First-principles data

HSE06 (relaxed in HSE06) gives N on O's site in amorphous InGaZnO4 of low density (5.53 g/cm³) (at an O site originally bonded to Ga at 1.87 Å, In at 2.11 Å, In at 2.24 Å, In at 2.42 Å, Fermi level at the conduction band minimum, against ½N2 and ½O2) (remark: a learned potential made the glass; not checked against measurements, and a related check on crystals missed; one site in one model; includes a lasting rearrangement of the glass) a formation energy in charge state +1 of 5.08 eV.
rev-vdW-DF2 predicts that Ru(PF3)4 adsorbed on Ru/Si-terminated CsCl-type RuSi(110) (remark: this method missed its lab check) has an energy of formation from Ru(s), HF(g), PH3(g) and H2(g) of -8.91 eV.
r2SCAN+rVV10//rev-vdW-DF2 predicts that Ti(CH3NCH2)(N(CH3)2)3 adsorbed on Si-terminated C54-TiSi2(111) (remark: the same calculation in rev-vdW-DF2 missed its lab check) has an energy of formation from Ti(s), CH4(g), NH3(g) and H2(g) of 5.30 eV.
r2SCAN+rVV10//rev-vdW-DF2 gives SiCl2I adsorbed on Si-terminated ZrSi2(021) (axes c < a < b) (remark: the same calculation in rev-vdW-DF2 missed its lab check) a reaction energy of formation from gaseous HCl, SiH4, HI and H2 of -3.64 eV.
HSE06 (relaxed in HSE06) predicts that chlorine interstitial (Cl_i) in a-In-Ga-Zn-O with In:Ga:Zn = 2:3:1 (at a site where it rests at charge -1 as a chloride ion, with Cl bonded to Zn at 2.30 Å, Zn at 2.41 Å, Ga at 2.58 Å, Fermi level at the conduction band minimum, against ½Cl2) (remark: a learned potential made the glass; not checked against measurements; one site in one model) has a formation energy in charge state -1 of 0.24 eV.
HISS gives V_O defect in the interface region of a-SiO2 on a-InGaZnO4 (1.5 Å into the amorphous SiO2 from interface 2, at a site bonded to 2 Si, Fermi level at the VBM of amorphous InGaZnO4, against O2 molecules) (remark: one site in one model; includes a wider rearrangement of the stack; not converged with the cell's size; not checked against measurements) a defect formation energy in charge state +2 of -4.14 eV.
HSE06 (relaxed in HSE06) gives O_i in a-In-Ga-O (In:Ga = 3:1) (mean over sites, Fermi level at the conduction band minimum, against ½O2) (remark: a learned potential made the glass; not checked against measurements, and a related check on crystals missed) a formation energy in charge state 0 of 0.93 eV, a formation energy in charge state -1 of 0.79 eV and a formation energy in charge state -2 of -0.35 eV.
optB88-vdW//rev-vdW-DF2 gives Ni(iPr-amd) adsorbed on Al/Ni-terminated NiAl(110) (iPr-amd: N,N'-diisopropylacetamidinate) (remark: the same calculation in rev-vdW-DF2 missed its lab check) an energy of formation from Ni(s), CH4(g), NH3(g) and H2(g) of 5.81 eV.
HSE06 predicts that one added water molecule (whole or as two hydroxyls) in amorphous In-Zn oxide (In:Zn = 1:3) (at a site beside a void where it rests at charge 0 as two hydroxyls, with O bonded to Zn at 2.05 Å, Zn at 2.10 Å, In at 2.15 Å, and O bonded to Zn at 2.04 Å, Zn at 2.08 Å, Zn at 2.10 Å, Fermi level at the conduction band minimum, against water vapour) (remark: a learned potential made the glass; not checked against measurements, and a related check on crystals missed; without dispersion; one site in one model) has a formation energy in charge state 0 of -0.59 eV.
optB88-vdW//rev-vdW-DF2 predicts that Mo(110) slab with adsorbed atomic Al (remark: the same calculation in rev-vdW-DF2 missed its lab check) has a formation energy referenced to solid Al of -0.60 eV.
RPBE//rev-vdW-DF2 gives Ti(CH3)Cp adsorbed on Si-terminated TiSi(210) (axes b < c < a) (remark: the same calculation in rev-vdW-DF2 missed its lab check) a ΔE_f (vs. Ti(s), CH4(g), H2(g)) of 5.80 eV.
RPBE//rev-vdW-DF2 predicts that Ni(CO)3 adsorbed at the Ni-terminated (100) face of δ-Ni2Si, with axes b < a < c (remark: the same calculation in rev-vdW-DF2 missed its lab check) has an energy of formation from Ni(s), CH4(g), H2O(g) and H2(g) of 4.37 eV.
optB88-vdW//rev-vdW-DF2 gives MoO on the Si-precovered (16.9 atoms nm⁻²), Si-terminated tetragonal MoSi2(112) surface (1.24 nm² cell) (remark: the same calculation in rev-vdW-DF2 missed its lab check on clean surfaces; the surface itself rearranges; the layer rearranges into a lower form than its reference; the layer has a lower arrangement that the search missed) a ΔE_f (vs. Mo(s), H2O(g), H2(g)) of -0.29 eV and a ΔΔE_ads vs. clean surface (positive = weaker binding) of 0.42 eV.
RPBE//rev-vdW-DF2 gives NH on Rh(111) in the presence of 7.9 nm⁻² of preadsorbed NH (1.01 nm² cell) (remark: the same calculation in rev-vdW-DF2 missed its lab check on clean surfaces) an E_f (vs. NH3(g), H2(g)) of 1.93 eV and a ΔΔE_ads vs. clean surface (positive = weaker binding) of 1.66 eV.
rev-vdW-DF2 gives NH2 on Ru(0001) with 2.0 preadsorbed CH2CHCHCH2 per nm² (1.02 nm² cell) (remark: this method missed its lab check on clean surfaces) an E_f (vs. NH3(g), H2(g)) of -0.60 eV and a ΔΔE_ads vs. clean surface (positive = weaker binding) of 0.15 eV.
r2SCAN+rVV10//rev-vdW-DF2 gives atomic N adsorbate on the Si termination of IrSi(011) (b < a < c) (remark: the same calculation in rev-vdW-DF2 missed its lab check) an E_f (vs. NH3(g), H2(g)) of 1.72 eV.
RPBE//rev-vdW-DF2 gives SiF2N(CH3)2 on the Si-terminated PtSi(011) surface (axes b < a < c) (remark: the same calculation in rev-vdW-DF2 missed its lab check) a ΔE_f (references: CH4(g), NH3(g), SiH4(g), HF(g), H2(g)) of -0.88 eV.
rev-vdW-DF2 gives CH3CH(CH3)NH on the Si-terminated (111) surface of NiSi2 (remark: this method missed its lab check) an E_f [CH4(g)/NH3(g)/H2(g) reference] of 1.00 eV.
HSE06 predicts that the N_O defect in amorphous Ga2O3 (at an O site originally bonded to Ga at 1.86 Å, Ga at 1.89 Å, Ga at 1.96 Å, Fermi level at the conduction band minimum, against ½N2 and ½O2) (remark: a learned potential made the glass; not checked against measurements, and a related check on crystals missed; a single hole may be bound too weakly; one site in one model) has a formation energy in charge state 0 of 4.53 eV.
r2SCAN+rVV10//rev-vdW-DF2 predicts that SiBrI adsorbed on the Si-terminated HfSi(210) surface (b < c < a) (remark: the same calculation in rev-vdW-DF2 missed its lab check) has a reaction energy of formation from gaseous HBr, SiH4, HI and H2 of -3.11 eV.
HISS gives one added water molecule (whole or as two hydroxyls) in amorphous Ga-Zn oxide (Ga:Zn = 1:1) (at a site beside a void where it rests at charge 0 as two hydroxyls, with O bonded to Ga at 1.85 Å, Zn at 1.99 Å, Zn at 2.49 Å, and O bonded to Ga at 1.98 Å, Zn at 2.01 Å, Zn at 2.09 Å, Fermi level at the conduction band minimum, against water vapour) (remark: a learned potential made the glass; not checked against measurements, and a related check on crystals missed; without dispersion; one site in one model; includes a lasting rearrangement of the glass) a formation energy in charge state 0 of -0.94 eV.
r2SCAN gives near-interfacial Na_i defect in a SiO2/Si3N4 stack (2.9 Å into the amorphous SiO2 from interface 2, bonded to 6 O at charge +1, Fermi level at the VBM of amorphous Si3N4, against bcc Na) (remark: one site in one model; not checked against measurements) a defect formation energy in charge state +1 of -3.09 eV.
RPBE//rev-vdW-DF2 predicts that CHCHCHCCCHO/Ir(211) (remark: the same calculation in rev-vdW-DF2 missed its lab check) has an E_f [CH4(g)/H2O(g)/H2(g) reference] of 7.98 eV.
optB88-vdW//rev-vdW-DF2 predicts that BBB adsorbed on Si-terminated tetragonal WSi2(112) (remark: the same calculation in rev-vdW-DF2 missed its lab check) has an E_f (vs. BH3(g), H2(g)) of -1.58 eV.